DFT results

compound; symmetry; system; experiment; functional; remark; result
half-Heusler TiPtGe; F-43m; -; -; r2SCAN+rVV10; -; "elastic shear modulus 68 GPa; Young's modulus 181 GPa"
AgZnGaSe3; No. 8; neutral Va_Ag, Ag-rich; -; r2SCAN+rVV10; -; ΔEf 0.35 eV
Sc5HfN6; No. 12; -; -; DFT-r2SCAN; -; "elongation of the crystal's equilibrium form 1; Wulff shape flatness 1; area-averaged γ of the equilibrium crystal shape (ECS) 1.457 J m-2; ΔEf (5 nm particle) -2.042 eV per atom; particle sphericity from the Wulff construction 0.81"
TiNb3O6; No. 148; -; -; DFT-r2SCAN; -; "theoretical smallest direct band-gap energy Eg,dir 0.89 eV; theoretical Eg^SOC 0.71 eV"
Mn2Cr3O12; No. 14; -; -; a learned potential, on slabs that it relaxed and DFT didn't; -; "average surface energy of the equilibrium crystal shape from slabs relaxed with a machine-learned potential rather than DFT 0.43 J m-2; percentage area of the dominant form in the equilibrium habit, from slabs optimised with a machine-learned interatomic potential and not DFT 31 %; Wulff shape flatness (MLIP-relaxed slabs, no DFT relaxation) 1.16; elongation of the Wulff construction from slabs optimized with a machine learning interatomic potential but not with DFT 1.27; Wulff particle sphericity Ψ (surface slabs relaxed by a machine-learning force field, not DFT) 0.87"
RhBi2; P-1; (100) surface; -; RPA, on RPBE's structures; -; "RPA adsorption energy of OH 0.99 eV; RPA adsorption energy of O 2.04 eV; ΔE_O* − ΔE_OH* at the RPA level 1.05 eV"
double perovskite LiLa2MoO6; -; -; -; r2SCAN+U; -; "ρ_calc 6.27 g/cm^3; E_hull (compound itself excluded from the hull) -1 meV atom⁻¹"
Ca2PN3; No. 36; (100) surface plane; -; DFT-r2SCAN; -; surface energy σ 0.88 J m-2
MgTi4N5; No. 71; -; -; DFT-r2SCAN; -; fluorine adsorption energy calculated with the r²SCAN functional -1.725 eV
CrTi15S32; No. 166; -; -; r2SCANh; -; formation enthalpy -1.47 eV per atom
scheelite HfGeO4; -; -; -; DFT-HSE06; -; "theoretical smallest direct band-gap energy Eg,dir 6.37 eV; theoretical Eg^SOC 6.20 eV"
Ta2Si; No. 70; (100) surface plane; -; DFT-r2SCAN; -; WF 4.34 eV
scheelite CaWO4; -; -; electronic permittivity = 3.65 (scheelite, in the basal plane); r2SCAN+U; -; "ion-clamped dielectric constant 3.60; frequency of the lowest-lying optic mode at the zone centre 84 cm⁻¹; ω_max(Γ) with LO–TO splitting 924 cm⁻¹"
BiIn2Se4I; No. 62; Li_i; -; a hydrogen-like model (on r2SCAN+rVV10's band mass); a hydrogen-like estimate; "donor level below the CBM (DD-RSH-CAM) 0.01 eV; depth of the deepest CTL from the closest band edge (DD-RSH-CAM functional) 0.01 eV"
Sb2TeS2; No. 160; -; -; DFT-HSE06; -; theoretical smallest direct band-gap energy Eg,dir 0.93 eV
Mg2CoV2O8; No. 64; -; -; r2SCAN+U; -; "ρ_calc 3.91 g/cm^3; E_hull (compound itself excluded from the hull) -3 meV atom⁻¹"
CaNi4Zn; No. 187; -; -; r2SCAN+rVV10; -; formation enthalpy -0.15 eV per atom
Ce2Ni12P7; No. 174; (10-10) surface plane; -; RPBE; -; "RPBE ΔE_ads(*H) -0.58 eV; RPBE ΔE_ads(*S) -2.13 eV; hydrogen adsorption energy minus sulfur adsorption energy calculated with the RPBE functional 1.55 eV"
PrNiSb; P63/mmc; (10-12) surface, no spin; -; DFT-r2SCAN; -; surface energy σ 0.96 J m-2
MgSnN2; No. 33; H_i; -; DFT-r2SCAN; may include the filling of a band; binding energy Eb of one inserted H atom -1.17 eV
ordered Hf2.5Zr1.5N; No. 72; -; -; DFT-r2SCAN; -; "elastic shear modulus 44 GPa; Young's modulus 119 GPa"
Ho6RhSb2; No. 189; -; -; r2SCAN+rVV10; 4f moments left out; "maximum local magnetic moment 0.27 μ_B; magnetisation μ0M 0.16 T; unsigned degree of spin polarisation at EF 0.00 %; FM stabilisation energy against the most favourable competing order 23 meV per magnetic atom"
Sc2SnTe4; R-3m; -; -; DFT-r2SCAN; -; "elastic shear modulus 14 GPa; Young's modulus 36 GPa"
SrAu2GeSe4; No. 23; -; -; r2SCAN+rVV10; -; volume 26.4 A^3/atom
Fe5Pt6Ga; No. 71; (100) surface plane; -; DFT-r2SCAN; -; surface energy σ 2.08 J m-2
CrZr31N32; Pm-3m; -; -; DFT-PBEsol; -; volume 11.7 A^3/atom
ZnBeO2; Pna21; ion: Cu, by: interstitial, directions: 1; -; a search for hops corrected in HSE06 (with a learned potential, which alone relaxed some or all structures); -; lowest barrier to long-range interstitial Cu migration with the HSE06 hybrid functional 0.371 eV
HfZr2Ge2; P4/mbm; -; -; DFT-r2SCAN; -; formation enthalpy -0.86 eV per atom
Ag2Ta4O11; No. 167; -; -; DFT-r2SCAN; without LO-TO splitting; top zone-centre optical mode 883 cm⁻¹
Mg16Sn15RuO48; No. 146; -; -; r2SCANh; -; volume 11.1 A^3/atom
Bi2AsSe; No. 166; -; -; r2SCAN+rVV10; -; bulk modulus 68 GPa
Y3Hf2N4; No. 12; -; -; DFT-r2SCAN; -; formation enthalpy -1.74 eV per atom